| formula | space group | case | method | result |
|---|---|---|---|---|
| rhombohedral HfS₆SnTi | #148 | +0.75% uniaxial strain along [11-20] | r²SCAN+D3(BJ) | elastic strain energy 0.388 meV atom⁻¹; uniaxial stress σ (positive in tension) 0.881 GPa |
| orthorhombic Al₂OTe₂ | #44 | - | SCAN | computed energy gap 2.71 eV |
| rhombohedral Cs₃H₃MoO₃ | #146 | -1% uniaxial strain along [1-100] | DFT-HSE06 | lattice parameter c 16.29 Å; crystal density 4.385 g/cm³; avg. NN distance rNN 2.163 Å; shortest bond length from Cs to its first coordination sphere 2.900 Å; distance from Cs to its farthest first-shell neighbor 3.230 Å; avg. transverse strain εT 0.335 % |
| Cr3Rh13 | Amm2 | - | PET-OMat-S (machine-learned potential) | volume per atom 13.7 Å^3/atom |